Task: estimate the r2SCAN+rVV10 result for PuMgCsTe3 (Cmcm).
Answer: average Bader volume of Cs 40.3 Å³, average Bader volume of Mg 7.2 Å³, average Bader volume of Pu 23.4 Å³ and average Bader volume of Te 53.0 Å³